Computed values

Within HSE06, ordered Cs₀.₅Rb₀.₅Na₂As₀.₇₅P₀.₂₅ [No. 42] is found to have a mass density of 2.799 g/cm^3, an average nearest-neighbor distance ⟨dNN⟩ of 3.162 Å, an a-axis lattice constant of 10.12 Å, a lattice parameter b of 13.89 Å, a c of 14.79 Å and an As–neighbour distance averaged over the 6 closest atoms of 3.020 Å.

SnZr₃O₈ [No. 71] was studied in PBEsol, where its CBM effective mass equals 0.60 m₀.

Within r2SCAN+rVV10, Ni₂ScSb [No. 194] is found to have a volume per atom of 15.5 A^3/atom.

Within MACE-MPA-0 (machine-learned potential), the neutral point defect v_N in PtBaN [No. 131] (24-atom host supercell, chemical potentials taken from the elemental phases) is found to have a ΔEf of 1.42 eV.

Within HSE06, the Cd₂MgS₃ (001) surface [No. 71] (11.3 Å thick film) is found to have a CBM depth below vacuum of 4.43 eV.

Within optPBE-vdW, the point defect Ti_Nb in SnFeNb₆ [No. 200] (1 of 24 replaced) is found to have an electronic density of states near the Fermi level (within about 0.4 eV) of 1.031 states/eV per atom, a spin polarization near EF of 12.16 %, a total magnetic moment per cell of 1.509 μB and a highest spin moment of any atom of 0.987 μB.

Within PBEsol, ordered Zr₂Ge₀.₅Si₀.₅ [No. 124] is found to have a bulk modulus K of 132 GPa.

the Ag₃Co₅ (100) surface [No. 44] (5.3 Å thick film) was studied in PBEsol, where its surface energy equals 1.72 J m-2.

Within PET-OMat-S (machine-learned potential), SnMnAg₂Br₆ [No. 148] is found to have a heat of formation of -0.72 eV/atom.

Within HSEsol, the AlSrSiH (112̄0) surface [No. 156] (16.8 Å thick film) (remark: doubtful: it includes the strain energy of another functional's geometry) is found to have a surface energy of 1.06 J m-2.

A (100)-oriented film of ZnPt₂SrGe (approximately 9 Å thick, indexed in the ordered unit cell, with Ir on the outermost Pt sites) was studied in BEEF-vdW, where its work function Φ equals 4.00 eV.

Within r²SCAN, anti-B-sesquioxide-type magnesium nitride [No. 12] is found to have an a-axis lattice constant of 13.24 Å, a lattice parameter b of 3.284 Å, a c of 8.076 Å, a mass density of 2.914 g/cm^3, an average nearest-neighbor distance ⟨dNN⟩ of 2.086 Å and a β (conventional cell) of 100.7 deg. Experimentally, Mg3N2 (Ia-3) has a density of 2.712 g/cm³ (298 K).

The (10-10) surface of Y3ZnAl2 [P-3m1] (4.4 Å film) was studied in LDA (VWN), where its electronic density of states near the Fermi level (within about 0.2 eV) equals 0.916 states/eV per atom.

The (100) surface of CaScSe2 [P4/nmm] (4.0 Å film) was studied in PBEsol, where its work function Φ equals 2.70 eV.

the VMnYSi₂ (100) surface [No. 119] (7.6 Å thick film) was studied in PBEsol (remark: doubtful), where its surface energy equals 2.23 J m-2.

The neutral point defect Nᵢ in Y₆Sb₅Se [No. 12] (36-atom supercell) was studied in MS-PBEl, where its electronic density of states near the Fermi level (within about 0.4 eV) equals 0.190 states/eV per atom.

The point defect Bi_Sn in ilmenite cadmium metastannate [No. 148] (1 of 8 replaced) was studied in PBEsol, where its calculated occupied-unoccupied gap equals 0.000 eV.

A neutral Y-on-Sc antisite in YScZn6 [P4/mmm] (32-atom cell, from the pure elements) was studied in HSE06 (remark: doubtful: it includes the strain energy of another functional's geometry), where its ΔEf equals 0.04 eV.

Within r²SCAN, NiInO₃ [No. 161] is found to have a highest spin moment of any atom of 0.986 μB.

Within r²SCAN, a neutral Ni vacancy in TiNiC [P-62m] (27-atom cell) is found to have a mean radial displacement of the defect's first coordination shell (positive outward) of 0.068 Å and a largest displacement of a host atom of 0.100 Å.

Within r2SCAN+D3(BJ)-ATM+SOC, the point defect P_As in TaCaAs₂ [No. 166] (1 of 14 replaced) (remark: doubtful: it includes the strain energy of another functional's geometry) is found to have a ΔE_sub of -0.38 eV.

A freestanding sheet of Ge₃S₂I₂ [No. 12] (1-layer slab) was studied in LDA, where its CBM effective mass equals 0.15 m₀.

Within LDA, Ti substituting for Ga (site 2 of 2) in β-Ga2Se3 [Cc] (1 in 12) is found to have a total magnetic moment per cell of 1 μB and a highest spin moment of any atom of 0.831 μB.

the VNbTa₃ (010) surface [No. 12] (9.1 Å thick film) was studied in PBEsol, where its electronic density of states near the Fermi level (within about 0.2 eV) equals 1.424 states/eV per atom.